LAK on r2SCAN geometries gives BP:Ge (F-43m, N_Ge = 6.7×10²⁰ cm⁻³, 1.56% of P sites) (periodically doped with neutral impurities, r2SCAN cell parameters from before doping, excluding SOC) (remark: not checked against measurements) an energy shift of the top of the valence band on doping, with the cores of the host atoms lined up of 0.144 eV, a valence-band-edge spectral weight after doping of 89 %, a VBM weight on Ge of 5.0 %, a CBM shift upon doping, with host-core alignment of 0.039 eV, a spectral weight retained by the conduction band edge of 99 % and a percentage contribution of germanium to the conduction band minimum (CBM) of 0.4 %.
HSE06 on r2SCAN geometries predicts that Si3Ge (P-4m2) with Pb on 2.08% of the Si sites (7.5×10²⁰ cm⁻³) (ordered alloy, periodic array of neutral dopants, site beside 2 Si and 2 Ge, at the undoped r2SCAN lattice, site symmetry mm2, no spin-orbit coupling) (remark: not checked against measurements; another form is close in energy, and other methods may prefer it) has an energy shift of the top of the valence band on doping, with the cores of the host atoms lined up of 0.053 eV, a valence-band-edge spectral weight after doping of 96 %, a VBM weight on Pb of 3.8 %, a CBM shift upon doping, with host-core alignment of 0.004 eV, a spectral weight retained by the conduction band edge of 98 % and a percentage contribution of lead to the conduction band minimum (CBM) of 1.2 %.
HSE06 on r2SCAN geometries predicts that cubic ZnS (F-43m) with I/(I+S) = 6.25% (1.6×10²¹ cm⁻³) (periodically doped with neutral impurities, r2SCAN cell parameters from before doping, excluding SOC) (remark: not checked against measurements) has an energy shift of the top of the valence band on doping, with the cores of the host atoms lined up of -0.030 eV, a valence-band-edge spectral weight after doping of 95 %, a VBM weight on I of 6.4 %, a CBM shift upon doping, with host-core alignment of -0.288 eV, a spectral weight retained by the conduction band edge of 67 % and a percentage contribution of iodine to the conduction band minimum (CBM) of 0.4 %.
TASK on r2SCAN geometries gives BAs (F-43m) with Mg on 1.56% of the B sites (5.7×10²⁰ cm⁻³) (periodic array of neutral dopants, at the undoped r2SCAN lattice, no spin-orbit coupling) (remark: not checked against measurements) an energy shift of the top of the valence band on doping, with the cores of the host atoms lined up of 0.170 eV, a valence-band-edge spectral weight after doping of 82 %, a VBM weight on Mg of 1.3 %, a CBM shift upon doping, with host-core alignment of 0.040 eV, a spectral weight retained by the conduction band edge of 97 % and a percentage contribution of magnesium to the conduction band minimum (CBM) of 0.2 %.
LAK on r2SCAN geometries gives ZnSe:Li (F-43m, N_Li = 3.4×10²⁰ cm⁻³, 1.56% of Zn sites) (periodically doped with neutral impurities, r2SCAN cell parameters from before doping, excluding SOC) (remark: not checked against measurements) an energy shift of the top of the valence band on doping, with the cores of the host atoms lined up of 0.035 eV, a valence-band-edge spectral weight after doping of 97 %, a VBM weight on Li of 0.3 %, a CBM shift upon doping, with host-core alignment of 0.049 eV, a spectral weight retained by the conduction band edge of 98 % and a percentage contribution of lithium to the conduction band minimum (CBM) of 0.1 %.
TASK on r2SCAN geometries gives GaN (P63mc) with Sn on 2.78% of the N sites (1.2×10²¹ cm⁻³) (periodic array of neutral dopants, at the undoped r2SCAN lattice, no spin-orbit coupling) (remark: not checked against measurements) an energy shift of the top of the valence band on doping, with the cores of the host atoms lined up of -0.115 eV, a valence-band-edge spectral weight after doping of 80 %, a VBM weight on Sn of 0.6 %, an exchange splitting of the valence band maximum (minority minus majority spin) of 0.015 eV, a CBM shift upon doping, with host-core alignment of 0.054 eV and a spectral weight retained by the conduction band edge of 91 %.
TASK on r2SCAN geometries predicts that InSb:Cd (F-43m, N_Cd = 2.3×10²⁰ cm⁻³, 1.56% of In sites) (regular array of uncharged dopant atoms, r2SCAN+rVV10-optimized cell of the undoped host, spin-orbit effects omitted) (remark: not checked against measurements) has an energy shift of the top of the valence band on doping, with the cores of the host atoms lined up of 0.040 eV, a valence-band-edge spectral weight after doping of 98 %, a VBM weight on Cd of 0.8 %, a CBM shift upon doping, with host-core alignment of 0.036 eV, a spectral weight retained by the conduction band edge of 99 % and a percentage contribution of cadmium to the conduction band minimum (CBM) of 0.5 %.
LAK on r2SCAN geometries predicts that Si-site P-doped Si3Ge (P-4m2, P/(P+Si) = 1.04%, N_P = 3.8×10²⁰ cm⁻³) (ordered alloy, neutral dopant array, 4 Si nearest neighbours, unrelaxed cell (undoped r2SCAN lattice), site symmetry -42m, SOC off) (remark: not checked against measurements; another form is close in energy, and other methods may prefer it) has an energy shift of the top of the valence band on doping, with the cores of the host atoms lined up of -0.025 eV, a valence-band-edge spectral weight after doping of 99 %, a VBM weight on P of 0.5 %, a CBM shift upon doping, with host-core alignment of -0.024 eV, a spectral weight retained by the conduction band edge of 99 % and a percentage contribution of phosphorus to the conduction band minimum (CBM) of 0.7 %.
TASK on r2SCAN+rVV10 geometries predicts that 2H-MoS2 (P63/mmc) substitutionally doped with zirconium to 3.7×10²⁰ cm⁻³ (2% of the molybdenum sites) (layered bulk, neutral dopants in a periodic supercell, undoped r2SCAN+rVV10 lattice parameters, without SOC) (remark: not checked against measurements; its carriers just fill a band of the ordered array, and might be free in a random alloy) has an energy shift of the top of the valence band on doping, with the cores of the host atoms lined up of 0.096 eV, a valence-band-edge spectral weight after doping of 85 %, a VBM weight on Zr of 2.7 %, a CBM shift upon doping, with host-core alignment of 0.019 eV, a spectral weight retained by the conduction band edge of 97 % and a percentage contribution of zirconium to the conduction band minimum (CBM) of 0.1 %.
LAK on r2SCAN geometries gives diamond:Bi (Fd-3m host, 1.56% Bi occupancy of the C sites, 2.8×10²¹ dopants per cm³) (periodically doped with neutral impurities, r2SCAN cell parameters from before doping, excluding SOC) (remark: not checked against measurements; its carriers are neither clearly free nor bound) an energy shift of the top of the valence band on doping, with the cores of the host atoms lined up of 0.359 eV, a valence-band-edge spectral weight after doping of 73 % and a VBM weight on Bi of 11 %.
LAK on r2SCAN geometries predicts that GaSb:C (F-43m, N_C = 2.7×10²⁰ cm⁻³, 1.56% of Sb sites) (regular array of uncharged dopant atoms, r2SCAN+rVV10-optimized cell of the undoped host, spin-orbit effects omitted) (remark: not checked against measurements) has an energy shift of the top of the valence band on doping, with the cores of the host atoms lined up of 0.007 eV, a valence-band-edge spectral weight after doping of 98 %, a VBM weight on C of 0.6 %, a CBM shift upon doping, with host-core alignment of -0.109 eV, a spectral weight retained by the conduction band edge of 90 % and a percentage contribution of carbon to the conduction band minimum (CBM) of 2.1 %.
TASK on r2SCAN geometries gives InGaZnO4 (R3m) with Zr on 4% of the In sites (4.9×10²⁰ cm⁻³) (crystal with Ga and Zn in separate layers, periodic array of neutral dopants, at the undoped r2SCAN lattice, no spin-orbit coupling) (remark: not checked against measurements) an energy shift of the top of the valence band on doping, with the cores of the host atoms lined up of -0.010 eV, a valence-band-edge spectral weight after doping of 99 %, a VBM weight on Zr of 0.0 %, a CBM shift upon doping, with host-core alignment of 0.003 eV, a spectral weight retained by the conduction band edge of 99 % and a percentage contribution of zirconium to the conduction band minimum (CBM) of 0.2 %.
HSE06 on r2SCAN geometries predicts that heavily O-doped 4H-SiC (P6_3mc) with 2.78% substitution on the Si sublattice (1.3×10²¹ cm⁻³) (neutral dopants in a periodic supercell, hexagonal site with 4 C neighbours, lattice fixed at the undoped host's r2SCAN values, site symmetry m, without spin-orbit coupling) (remark: not checked against measurements; another form is close in energy, and other methods may prefer it) has an energy shift of the top of the valence band on doping, with the cores of the host atoms lined up of 0.036 eV, a valence-band-edge spectral weight after doping of 85 %, a VBM weight on O of 5.9 %, an exchange splitting of the valence band maximum (minority minus majority spin) of 0.050 eV, a CBM shift upon doping, with host-core alignment of 0.193 eV and a spectral weight retained by the conduction band edge of 94 %.
DFT (r2SCAN) predicts that AlP:Mg (F-43m, N_Mg = 3.8×10²⁰ cm⁻³, 1.56% of Al sites) (periodically doped with neutral impurities, r2SCAN cell parameters from before doping, excluding SOC) (remark: not checked against measurements) has an energy shift of the top of the valence band on doping, with the cores of the host atoms lined up of 0.067 eV, a valence-band-edge spectral weight after doping of 84 %, a VBM weight on Mg of 0.9 %, a CBM shift upon doping, with host-core alignment of 0.025 eV, a spectral weight retained by the conduction band edge of 99 % and a percentage contribution of magnesium to the conduction band minimum (CBM) of 0.2 %.
LAK on r2SCAN geometries predicts that AlN (space group P63mc) doped with 1.3×10²¹ cm⁻³ Bi (2.78% of the N sublattice) (periodically doped with neutral impurities, r2SCAN cell parameters from before doping, excluding SOC) (remark: not checked against measurements) has an energy shift of the top of the valence band on doping, with the cores of the host atoms lined up of -0.157 eV, a valence-band-edge spectral weight after doping of 86 %, a VBM weight on Bi of 1.1 %, a CBM shift upon doping, with host-core alignment of -0.159 eV, a spectral weight retained by the conduction band edge of 82 % and a percentage contribution of bismuth to the conduction band minimum (CBM) of 0.8 %.
LAK on r2SCAN geometries gives cubic SrTiO3 (Pm-3m) with Sn on 3.7% of the Ti sites (6.2×10²⁰ cm⁻³) (periodic array of neutral dopants, at the undoped r2SCAN lattice, no spin-orbit coupling) (remark: not checked against measurements; forms that distort the whole host were lower) an energy shift of the top of the valence band on doping, with the cores of the host atoms lined up of -0.015 eV, a valence-band-edge spectral weight after doping of 100 %, a VBM weight on Sn of 0.0 %, a CBM shift upon doping, with host-core alignment of 0.028 eV, a spectral weight retained by the conduction band edge of 82 % and a percentage contribution of tin to the conduction band minimum (CBM) of 0.0 %.
LAK on r2SCAN geometries gives rutile GeO2 (P42/mnm) with Hf/(Hf+Ge) = 4.17% (1.5×10²¹ cm⁻³) (periodically doped with neutral impurities, r2SCAN cell parameters from before doping, excluding SOC) (remark: not checked against measurements) an energy shift of the top of the valence band on doping, with the cores of the host atoms lined up of -0.012 eV, a valence-band-edge spectral weight after doping of 99 %, a VBM weight on Hf of 0.1 %, a CBM shift upon doping, with host-core alignment of 0.210 eV, a spectral weight retained by the conduction band edge of 94 % and a percentage contribution of hafnium to the conduction band minimum (CBM) of 0.6 %.
TASK on r2SCAN geometries predicts that 4H-SiC:S (P63mc, 1.56% of C sites, [S] = 7.6×10²⁰ cm⁻³) (neutral dopants in a periodic supercell, hexagonal site with 4 Si neighbours, lattice fixed at the undoped host's r2SCAN values, site symmetry m, without spin-orbit coupling) (remark: not checked against measurements; another form is close in energy, and other methods may prefer it) has an energy shift of the top of the valence band on doping, with the cores of the host atoms lined up of -0.029 eV, a valence-band-edge spectral weight after doping of 97 %, a VBM weight on S of 1.3 %, a CBM shift upon doping, with host-core alignment of -0.030 eV, a spectral weight retained by the conduction band edge of 79 % and a percentage contribution of sulfur to the conduction band minimum (CBM) of 1.8 %.
LAK on r2SCAN geometries gives BAs:C (F-43m, N_C = 5.7×10²⁰ cm⁻³, 1.56% of B sites) (periodically doped with neutral impurities, r2SCAN cell parameters from before doping, excluding SOC) (remark: not checked against measurements; its carriers are neither clearly free nor bound) an energy shift of the top of the valence band on doping, with the cores of the host atoms lined up of -0.032 eV, a valence-band-edge spectral weight after doping of 99 %, a VBM weight on C of 0.6 %, a CBM shift upon doping, with host-core alignment of -0.084 eV, a spectral weight retained by the conduction band edge of 90 % and a percentage contribution of carbon to the conduction band minimum (CBM) of 5.2 %.
HSE06 on r2SCAN geometries gives R3m-phase InGaZnO4 doped on the In site at La/(La + In) = 11.1 at.% (1.4×10²¹ La atoms/cm³) (crystal with separate Ga and Zn layers, neutral dopants in a periodic supercell, undoped r2SCAN lattice parameters, without SOC) (remark: not checked against measurements) an energy shift of the top of the valence band on doping, with the cores of the host atoms lined up of 0.005 eV, a valence-band-edge spectral weight after doping of 97 %, a VBM weight on La of 0.2 %, a CBM shift upon doping, with host-core alignment of 0.164 eV, a spectral weight retained by the conduction band edge of 94 % and a percentage contribution of lanthanum to the conduction band minimum (CBM) of 0.4 %.
LAK on r2SCAN geometries gives MgZnO2 (Pmc21) with Ge on 3.12% of the Zn sites (6.6×10²⁰ cm⁻³) (ordered alloy, periodic array of neutral dopants, at the undoped r2SCAN lattice, site symmetry m, no spin-orbit coupling) (remark: not checked against measurements; another form is close in energy, and other methods may prefer it) an energy shift of the top of the valence band on doping, with the cores of the host atoms lined up of -0.002 eV, a valence-band-edge spectral weight after doping of 91 % and a VBM weight on Ge of 0.0 %.
TASK on r2SCAN geometries predicts that AlAs (space group F-43m) doped with Be to 1.4×10²¹ cm⁻³ (6.25% substitution of Al) (periodically doped with neutral impurities, r2SCAN cell parameters from before doping, excluding SOC) (remark: not checked against measurements) has an energy shift of the top of the valence band on doping, with the cores of the host atoms lined up of 0.162 eV, a valence-band-edge spectral weight after doping of 98 %, a VBM weight on Be of 1.3 %, a CBM shift upon doping, with host-core alignment of 0.138 eV, a spectral weight retained by the conduction band edge of 100 % and a percentage contribution of beryllium to the conduction band minimum (CBM) of 2.0 %.
DFT (r2SCAN) predicts that GaAs (space group F-43m) doped with Hf to 1.4×10²¹ cm⁻³ (6.25% substitution of Ga) (periodically doped with neutral impurities, r2SCAN cell parameters from before doping, excluding SOC) (remark: not checked against measurements) has an energy shift of the top of the valence band on doping, with the cores of the host atoms lined up of -0.220 eV, a valence-band-edge spectral weight after doping of 89 %, a VBM weight on Hf of 5.6 %, an exchange splitting of the valence band maximum (minority minus majority spin) of 0.019 eV, a CBM shift upon doping, with host-core alignment of 0.125 eV and a spectral weight retained by the conduction band edge of 90 %.
LAK on r2SCAN geometries predicts that MgZnO2 in space group Pmc2₁ doped to 2.6×10²¹ cm⁻³ with Ge on the Zn sublattice (12.5% of sites) (ordered alloy host, neutral periodic dopants, undoped r2SCAN lattice kept, Wyckoff site symmetry m, no SOC) (remark: not checked against measurements; the host is distorted throughout the cell; another form is close in energy, and other methods may prefer it) has an energy shift of the top of the valence band on doping, with the cores of the host atoms lined up of -0.047 eV, a valence-band-edge spectral weight after doping of 68 % and a VBM weight on Ge of 0.1 %.
DFT (r2SCAN) predicts that 4H-SiC (P63mc) with Se on 6.25% of the C sites (3.0×10²¹ cm⁻³) (periodic array of neutral dopants, site beside 4 Si (hexagonal), at the undoped r2SCAN lattice, site symmetry 3m, no spin-orbit coupling) (remark: not checked against measurements; the structure may be peculiar to so small a cell; another form is close in energy, and other methods may prefer it) has an energy shift of the top of the valence band on doping, with the cores of the host atoms lined up of 0.200 eV, a valence-band-edge spectral weight after doping of 67 % and a VBM weight on Se of 29 %.
DFT (r2SCAN) gives wurtzite CdSe (P6₃mc) containing 1.1×10²¹ cm⁻³ of In on the Cd site (6.25% substitution) (regular array of uncharged dopant atoms, r2SCAN+rVV10-optimized cell of the undoped host, spin-orbit effects omitted) (remark: not checked against measurements) an energy shift of the top of the valence band on doping, with the cores of the host atoms lined up of -0.046 eV, a valence-band-edge spectral weight after doping of 94 %, a VBM weight on In of 0.2 %, a CBM shift upon doping, with host-core alignment of -0.212 eV, a spectral weight retained by the conduction band edge of 92 % and a percentage contribution of indium to the conduction band minimum (CBM) of 14 %.
LAK on r2SCAN geometries predicts that Zn2SnO4 (P4122) with W on 6.25% of the Sn sites (7.7×10²⁰ cm⁻³) (periodic array of neutral dopants, at the undoped r2SCAN lattice, no spin-orbit coupling) (remark: not checked against measurements; dopant states pin the Fermi level, so the carrier count is an estimate) has an energy shift of the top of the valence band on doping, with the cores of the host atoms lined up of -0.032 eV, a valence-band-edge spectral weight after doping of 96 %, a VBM weight on W of 0.0 %, an exchange splitting of the valence band maximum (minority minus majority spin) of 0.003 eV, a CBM shift upon doping, with host-core alignment of 0.035 eV and a spectral weight retained by the conduction band edge of 98 %.
r2SCAN on r2SCAN+rVV10 geometries predicts that R3m γ-InSe with 6.25% Si_In (Si concentration 1.1×10²¹ cm⁻³) (bulk vdW solid, neutral dopant array, site coordinated by 3 Se plus 1 In in the upper half of the layer (z), undoped-host lattice parameters from r2SCAN+rVV10, site point group 3m, SOC off) (remark: not checked against measurements; another form is close in energy, and other methods may prefer it) has an energy shift of the top of the valence band on doping, with the cores of the host atoms lined up of -0.084 eV, a valence-band-edge spectral weight after doping of 96 %, a VBM weight on Si of 0.9 %, a CBM shift upon doping, with host-core alignment of -0.339 eV, a spectral weight retained by the conduction band edge of 67 % and a percentage contribution of silicon to the conduction band minimum (CBM) of 11 %.
DFT (r2SCAN) predicts that 3C-SiC (space group F-43m) doped with 1.5×10²¹ cm⁻³ Se occupying 3.12% of the C sites (periodically doped with neutral impurities, r2SCAN cell parameters from before doping, excluding SOC) (remark: not checked against measurements) has an energy shift of the top of the valence band on doping, with the cores of the host atoms lined up of -0.085 eV, a valence-band-edge spectral weight after doping of 99 %, a VBM weight on Se of 3.0 %, a CBM shift upon doping, with host-core alignment of -0.190 eV, a spectral weight retained by the conduction band edge of 99 % and a percentage contribution of selenium to the conduction band minimum (CBM) of 2.7 %.
LAK on r2SCAN geometries predicts that InSb (F-43m) with C on 3.12% of the Sb sites (4.5×10²⁰ cm⁻³) (periodic array of neutral dopants, at the undoped r2SCAN+rVV10 lattice, no spin-orbit coupling) (remark: not checked against measurements) has an energy shift of the top of the valence band on doping, with the cores of the host atoms lined up of 0.016 eV, a valence-band-edge spectral weight after doping of 96 %, a VBM weight on C of 1.2 %, a CBM shift upon doping, with host-core alignment of -0.230 eV, a spectral weight retained by the conduction band edge of 83 % and a percentage contribution of carbon to the conduction band minimum (CBM) of 2.9 %.
LAK on r2SCAN+rVV10 geometries predicts that chlorine-doped γ-InSe, R3m, with Cl substituting for 2% of the Se atoms (3.4×10²⁰ /cm³) (layered bulk, ordered neutral dopant array, site with 3 nearest In in its layer's upper half along z, undoped-host r2SCAN+rVV10 cell, no SOC) (remark: not checked against measurements) has an energy shift of the top of the valence band on doping, with the cores of the host atoms lined up of -0.036 eV, a valence-band-edge spectral weight after doping of 98 %, a VBM weight on Cl of 0.3 %, a CBM shift upon doping, with host-core alignment of -0.066 eV, a spectral weight retained by the conduction band edge of 96 % and a percentage contribution of chlorine to the conduction band minimum (CBM) of 1.2 %.
HSE06 on r2SCAN geometries gives Si3Ge (P-4m2) with Tl on 2.08% of the Si sites (7.5×10²⁰ cm⁻³) (ordered alloy, periodic array of neutral dopants, site beside 2 Si and 2 Ge, at the undoped r2SCAN lattice, site symmetry mm2, no spin-orbit coupling) (remark: not checked against measurements; another form is close in energy, and other methods may prefer it) an energy shift of the top of the valence band on doping, with the cores of the host atoms lined up of 0.236 eV, a valence-band-edge spectral weight after doping of 85 %, a VBM weight on Tl of 6.4 %, a CBM shift upon doping, with host-core alignment of 0.046 eV, a spectral weight retained by the conduction band edge of 96 % and a percentage contribution of thallium to the conduction band minimum (CBM) of 1.0 %.